vdW-DF2 run on SnGeBi₄Te₈ in Cm, no. 8 (remark: doubtful: it includes the strain energy of another functional's geometry) finished: formation energy per atom = -0.10 eV/atom
PBE run on AlNi in C2/m, no. 12 finished: formation energy per atom = -0.48 eV/atom; vs experiment: AlNi (Pm-3m): formation enthalpy -118 kJ/mol
LDA run on Ge8S4TeSe3 in Cm (remark: doubtful: it includes the strain energy of another functional's geometry) finished: formation energy per atom = -0.25 eV/atom
LDA run on ordered Mo₀.₅W₀.₅O₃ in P4mm, no. 99 finished: formation energy per atom = -2.41 eV/atom